Calculated properties

| Formula | Symmetry | Case | Functional | Remark | γ_surf [J/m2] | experiment |
|---|---|---|---|---|---|---|
| Au4Cu | I4/mmm | (101) surface, 11.3 Å film | MACE-MPA-0 (machine-learned potential) | - | 0.95 | Cu0.2Au0.8 (alloy): mean surface energy = 1.14 J/m² (1123 K) |
| Ti2GeSi3(1 1 0) slab | Pmm2, #25 | 9.0 Å film | optPBE-vdW | doubtful: it includes the strain energy of another functional's geometry | 1.42 | - |
| Mn2ZnC | P63/mmc | (10-10) surface, 4.9 Å film | r²SCAN | - | 1.94 | - |
| AgCrTe2(11-20) slab | R-3m, #166 | 7.9 Å film | HSE | doubtful: it includes the strain energy of another functional's geometry | 0.44 | - |